aqueous-phase OH⁻ attack cleaving the Ti–N linkage of the TiF<sub>3</sub>-NH<sub>2</sub> cluster representing an oxidized titanium nitride surface, 3 extra explicit H2O, [etchant] = 1 M, hydrolysis pathway by LC-ωPBE-D3(BJ)/SMD//B3LYP-D4 (remark: this method missed its lab check; the metal has fewer neighbors than in many solids, so may react far more easily than its film; the metal may hold too few waters; ωB97M-V's barriers on metals are below measured ones) -> Δ‡G at 25 °C (greatest increase from the reactants or any preceding local minimum) 32.0 kJ/mol, log10 of the per-bond transition state theory rate in s⁻¹ at 25 °C in 1 M etchant 7.2
the aqueous cleavage of the Si-N bond of SiF3-N(SiH3)2 (a cluster model of silicon nitride) by acid hydrolysis with H3O⁺, 1 further explicit water, etchant at 1 mol/L, associative path by LC-ωPBE-D3(BJ)/SMD//B3LYP-D4 (remark: this method missed its lab check; with so few waters the barrier may be far off; ωB97M-V's Si-N barriers are far below those from measured etch rates) -> Δ‡G at 25 °C (greatest increase from the reactants or any preceding local minimum) 90.6 kJ/mol, log10 of the per-bond transition state theory rate in s⁻¹ at 25 °C in 1 M etchant -3.1
HF-assisted aqueous peroxyacetic acid oxidation of Si-H in the Si(SiH<sub>3</sub>)(OH)<sub>2</sub>-H model cluster of silicon, 3 extra explicit water molecules, etchant 1 M with components pre-complexed, non-lowest alternative, concerted one-step oxidation by PBE0-D3(BJ)/SMD//B3LYP-D4 (remark: this method missed its lab check) -> Δ‡G at 25 °C (greatest increase from the reactants or any preceding local minimum) 93.6 kJ/mol
oxidation by aqueous H<sub>2</sub>SO<sub>5</sub> of the Si-Si bond at a (100)-like SiHF-Si edge site of the H-terminated Si10 cage model of silicon, multi-step oxidation pathway, 3 extra explicit waters, 1 mol L⁻¹ pre-associated etchant by r2SCAN-D4/SMD//B3LYP-D4 (remark: this method missed its lab check) -> Δ‡G at 25 °C (greatest increase from the reactants or any preceding local minimum) 82.8 kJ/mol, log10 of the per-bond transition state theory rate in s⁻¹ at 25 °C with 1 M preformed etchant complex -1.7
H<sub>3</sub>PO<sub>4</sub>-assisted aqueous reaction SiF<sub>3</sub>-OSi(NH<sub>2</sub>)<sub>3</sub> + H2O (Si–O cleavage, Si oxynitride cluster model), 3 additional explicit H₂O, etchant at 1 mol L⁻¹, alternative pathway (associative) rather than the lowest found by PBE0-D3(BJ)/SMD//B3LYP-D4 (remark: this method missed its lab check; rough, as a constrained structure stands in for a saddle) -> Δ‡G at 25 °C (greatest increase from the reactants or any preceding local minimum) 45.8 kJ/mol
aqueous cleavage of the Si-C bond of Si(OH)2-CH2 in the ring Si(OH)2CH2(SiH2CH2) (a cluster model of SiC or SiCO) by OH⁻, 1 M etchant, 3 more waters treated explicitly, associative channel by DLPNO-CCSD(T)/CBS//B3LYP-D4 plus ωB97M-V/SMD solvation (remark: this method missed its lab check) -> Δ‡G at 25 °C (greatest increase from the reactants or any preceding local minimum) 50.6 kJ/mol, log10 of the per-bond transition state theory rate in s⁻¹ at 25 °C in 1 M etchant 3.9
the aqueous cleavage of the Si-O bond of Si(OSiH3)2(OH)-OH (a cluster model of SiO2) by water, 3 further explicit waters, in pure water, an alternative to the lowest path found, associative path by PBE0-D3(BJ)/SMD//B3LYP-D4 (remark: this method missed its lab check) -> Δ‡G at 25 °C (greatest increase from the reactants or any preceding local minimum) 85.6 kJ/mol
the aqueous oxidation of the Si-Si bond of SiF3-SiF3 (a cluster model of silicon) by H2O2, 3 further explicit waters, etchant at 1 mol/L, an alternative to the lowest path found, multistep oxidation by LC-ωPBE-D3(BJ)/SMD//B3LYP-D4 (remark: this method missed its lab check) -> Δ‡G at 25 °C (greatest increase from the reactants or any preceding local minimum) 38.8 kJ/mol
Zr–O bond cleavage in Zr(OH)<sub>3</sub>-OZr(OH)<sub>3</sub> (a cluster model of ZrO<sub>2</sub>) by H<sub>3</sub>PO<sub>4</sub> in aqueous solution, +2 explicit H₂O, c(etchant) = 1 mol/L, metal first coordinates the entering group, alternative to the most favorable path found by PBE0-D3(BJ)/SMD//B3LYP-D4 (remark: this method missed its lab check; the metal has fewer neighbors than in many solids, so may react far more easily than its film; the metal may hold too few waters; ωB97M-V's barriers on metals are below measured ones; forms with a further bridge, which can be much lower, were left out) -> Δ‡G at 25 °C (greatest increase from the reactants or any preceding local minimum) 48.3 kJ/mol
H<sub>3</sub>O⁺-assisted hydrolysis of Al(OH)<sub>2</sub>(H<sub>2</sub>O)–NH<sub>2</sub> (a cluster mimicking AlN) at the Al–N bond in water, 3 extra explicit H2O, [etchant] = 1 M, hydrolysis pathway by ωB97M-V/SMD//B3LYP-D4 (remark: this method missed its lab check; the metal has fewer neighbors than in many solids, so may react far more easily than its film; the metal may hold too few waters; ωB97M-V's barriers on metals are below measured ones) -> Δ‡G at 25 °C (greatest increase from the reactants or any preceding local minimum) 38.4 kJ/mol, log10 of the per-bond transition state theory rate in s⁻¹ at 25 °C in 1 M etchant 6.1
Si-N bond breaking by H2O (aqueous, Si3N4 cluster model Si(OH)<sub>3</sub>-NHSiH<sub>3</sub>), microsolvated by 6 additional waters, in pure water, associative channel by LC-ωPBE-D3(BJ)/SMD//B3LYP-D4 (remark: this method missed its lab check; ωB97M-V's Si-N barriers are far below those from measured etch rates) -> Δ‡G at 25 °C (greatest increase from the reactants or any preceding local minimum) 70.9 kJ/mol, log10 of the Eyring rate constant per bond (s⁻¹) in pure water at 25 °C 0.4
Ge-H bond cleavage of cluster Ge(SiH<sub>3</sub>)<sub>3</sub>-H (SiGe model) by H2O(aq) helped by H<sub>3</sub>PO<sub>4</sub>, 1 M etchant, +3 explicit H2O, direct reaction, no adduct formed by ωB97M-V/SMD//B3LYP-D4 (remark: this method missed its lab check; ωB97M-V's barriers for Ge and SiGe are far above those from measured etch rates) -> Δ‡G at 25 °C (greatest increase from the reactants or any preceding local minimum) 150.2 kJ/mol, log10 of the per-bond transition state theory rate in s⁻¹ at 25 °C in 1 M etchant -13.5, log10 k<sub>Eyring</sub> (second order, per bond, k in L mol⁻¹ s⁻¹, dilute limit, 25 °C) -13.5
Ga–N bond cleavage in GaCl<sub>2</sub>(H<sub>2</sub>O)-NHGa(OH)<sub>2</sub>(H<sub>2</sub>O) (a cluster model of GaN) by H<sub>3</sub>PO<sub>4</sub> in aqueous solution, 3 additional explicit water molecules, 1 M etchant, pathway in which the metal first binds the incoming group by ωB97M-V/C-PCM//B3LYP-D4 (remark: this method missed its lab check; the metal has fewer neighbors than in many solids, so may react far more easily than its film; the metal may hold too few waters; ωB97M-V's barriers on metals are below measured ones; forms with a further bridge, which can be much lower, were left out) -> Δ‡G at 25 °C (greatest increase from the reactants or any preceding local minimum) 49.6 kJ/mol, log10 of the per-bond transition state theory rate in s⁻¹ at 25 °C in 1 M etchant 4.1
the aqueous cleavage of the Si-N bond of Si(NH2)(OH)2-NH2 (a cluster model of silicon nitride) by HF with HCl, 3 further explicit waters, etchant at 1 mol/L, its parts already together, a second alternative to the lowest path found, associative path by ωB97M-V/SMD//B3LYP-D4 (remark: this method missed its lab check; ωB97M-V's Si-N barriers are far below those from measured etch rates) -> Δ‡G at 25 °C (greatest increase from the reactants or any preceding local minimum) 46.6 kJ/mol
Si-C bond of Si(OH)<sub>3</sub>-C<sub>6</sub>H<sub>5</sub> cleaved by water in aqueous solution (a cluster model of an as-made or plasma-treated low-k film), adduct-free direct route in pure H₂O, 3 explicit waters in addition to the reactants by PBE0-D3(BJ)/SMD//B3LYP-D4 (remark: this method missed its lab check) -> Δ‡G at 25 °C (greatest increase from the reactants or any preceding local minimum) 160.0 kJ/mol, log10 of the Eyring rate constant per bond (s⁻¹) in pure water at 25 °C -15.2
aqueous cleavage of the Zn-O bond of Zn(OH)(H2O)2-OGa(OH)2(H2O) (a cluster model of an oxide of In, Ga, Zn or Sn, such as IGZO or ITO) by H2O2 (keeping its O-O bond), 3 additional explicit water molecules, 1 M etchant, pathway in which the metal first binds the incoming group by ωB97M-V/SMD//B3LYP-D4 (remark: this method missed its lab check; the metal has fewer neighbors than in many solids, so may react far more easily than its film; the metal may hold too few waters; ωB97M-V's barriers on metals are below measured ones; forms with a further bridge, which can be much lower, were left out) -> Δ‡G at 25 °C (greatest increase from the reactants or any preceding local minimum) 26.4 kJ/mol, log10 of the per-bond transition state theory rate in s⁻¹ at 25 °C in 1 M etchant 8.2